Simulation summary

compound; symmetry; case; method; remark; result
epsilon-indium(II) selenide; -; atomically thin sheet, 3 layers; HSE06@PBE; -; ionisation energy 5.87 eV
ScZr2N3; No. 164; -; GGA-PBEsol; -; "density of states within about 0.2 eV of the Fermi energy 0.262 states/eV per atom; isotropic shear modulus μ (Hill approximation) 169.2 GPa; Hill Young's modulus E_H 413.8 GPa; elastic stiffness c11 468.3 GPa; elastic stiffness c12 131.4 GPa; elastic stiffness c13 149.2 GPa"
C15 ThOs2; -; neutral Va_Os defect, 24-atom cell; SCAN; -; density of states within about 0.4 eV of the Fermi energy 0.945 states/eV per atom
rhombohedral perovskite LaNiO3; -; Fe_Ni defect, 1 in 8; r²SCAN; doubtful: the cells may be in different spin or electronic states, so their differences needn't come from the stated change; "lattice constant a 5.472 Å; lattice parameter c 13.12 Å; mean dopant-site bond length (CN = 6) 1.912 Å; relative change in mean atomic volume 2.028 %"
LiOsF6; R-3; (10-10) surface, 4.6 Å film; WC; -; highest spin moment of any atom 2.069 μ_B
Rh3CoGa4; No. 123; neutral Va_Co defect, 32-atom cell, from the pure elements; r²SCAN; doubtful; energy of formation 0.27 eV
Sc2InS; R-3m; (11-20) surface, 5.3 Å film; r²SCAN; -; computed band gap E_g 0.00 eV
ordered In0.5Al0.5Se; No. 9; (0 1 0) face, 4.3 Å film; HSE; -; computed band gap E_g 2.26 eV
Pd3Te2; No. 63; (1 1 0) face, 3.7 Å film; r²SCAN; doubtful; density of states within about 0.2 eV of the Fermi energy 0.556 states/eV per atom
Hf4SeS; P-6m2; Cl substituting for S, 1 in 4; LDA; doubtful: it includes the strain energy of another functional's geometry; substitutional energy 1.59 eV
ordered Mg0.25Cd0.75S0.25Te0.75; No. 156; (11-20) face, 6.7 Å film; PET-MAD-S 1.6 (machine-learned potential); -; surface energy 0.28 J m⁻²
HfTaGe; No. 139; Zr_Hf defect, 10% Zr; r²SCAN; -; "lattice constant a 3.855 Å; lattice parameter c 14.74 Å; mean dopant-site bond length (CN = 5) 2.796 Å; relative change in mean atomic volume 0.221 %"
ordered Sc0.5Al0.5N; No. 129; (1 0 1) face, 11.5 Å film; HSEsol; -; ionisation energy 3.45 eV
CaPdBN; No. 129; (1 0 0) face, 5.6 Å film; SCAN+rVV10; doubtful; WF 3.47 eV
Ba2PbF6; No. 71; (1 0 0) face, 8.6 Å film; r2SCAN+SOC; doubtful: it includes the strain energy of another functional's geometry; surface energy 0.42 J m⁻²
Pb3Sn2S4Se; No. 107; (1 0 0) face, 8.3 Å film; GGA-PBEsol; doubtful: the cells may differ in a second way, such as a distortion that only some of them made, so their differences needn't come from the stated change; computed band gap E_g 0.78 eV
alpha-polonium; -; -; r²SCAN; -; bulk modulus K 49 GPa
La2Pd6Zn; No. 164; -; GGA-PBEsol; -; "elastic stiffness c33 155.1 GPa; elastic stiffness c44 24.57 GPa; Poisson's ratio ν_H in the Hill approximation 0.372; longitudinal wave speed c_L in a polycrystal 4.131 km s⁻¹; v_t (polycrystal) 1.863 km s⁻¹; θ_D from elastic constants 237.1 K"
K2NiF4-type SRO214; -; (1 0 0) face, 7.7 Å film; GGA-PBEsol; -; WF 3.08 eV
Ca2AuZn4Si3; No. 115; -; rev-vdW-DF2; -; density of states within about 0.4 eV of the Fermi energy 0.261 states/eV per atom
RbMo3Se3; No. 176; (0001) face, 4.5 Å film; r²SCAN; -; "mean nearest-neighbour distance 2.675 Å; film thickness t from the outermost nuclear positions 2.305 Å; min. internuclear distance 2.546 Å"
La2Al2Ge; No. 63; (1 0 0) face, 4.1 Å film; PET-OMat-S (machine-learned potential); doubtful: the cells may differ in a second way, such as a distortion that only some of them made, so their differences needn't come from the stated change; surface energy 0.92 J m⁻²
Hf2CrN3; No. 71; neutral H_i defect, 30-atom cell; optB88-vdW; -; "density of states within about 0.4 eV of the Fermi energy 0.312 states/eV per atom; spin polarization near the Fermi level -14.32 %; net spin magnetization integrated over the cell 11.54 μ_B; highest spin moment of any atom 2.483 μ_B"
MgCdHgS3; No. 156; Ga_Hg defect (site 2 of 2), 1 in 6; revPBE0; doubtful: the k-mesh, or the interpolation on it, may be too coarse; "computed largest gap near E_F 0.756 eV; net spin magnetization integrated over the cell 0.000 μ_B; highest spin moment of any atom 0.000 μ_B"
U2PN2; No. 164; (10-11) face, 5.8 Å film; LDA; -; "spin polarization near the Fermi level 62.71 %; highest spin moment of any atom 0.928 μ_B"
Ti2MoAu; No. 225; neutral Au_Ti defect, 32-atom cell, from the pure elements; r2SCAN-L; doubtful: it includes the strain energy of another functional's geometry; energy of formation 1.09 eV
Rb2H2Te; No. 15; (0 1 0) face, 8.9 Å film; LDA; -; EA 1.70 eV
Ba5V5O14; No. 164; P_V defect (site 2 of 3), 1 in 5; LDA; doubtful: it includes the strain energy of another functional's geometry; substitutional energy 3.38 eV
ordered Mg0.5Cd0.5S0.5Se0.5; No. 31; (1 0 0) face, 10.4 Å film; BLYP; -; computed band gap E_g 2.13 eV
SrCa2Ir; No. 63; (0 0 1) face, 4.6 Å film; r²SCAN; -; "mean nearest-neighbour distance 2.942 Å; film thickness t from the outermost nuclear positions 3.440 Å; min. internuclear distance 2.824 Å"
CsKO; C2/m; (001) surface, 13.5 Å film; GAM; doubtful: it includes the strain energy of another functional's geometry; surface energy 0.12 J m⁻²
Zr3AlCN; No. 164; neutral Va_C defect, 36-atom cell, from the pure elements; HSE; doubtful: it includes the strain energy of another functional's geometry; energy of formation 2.65 eV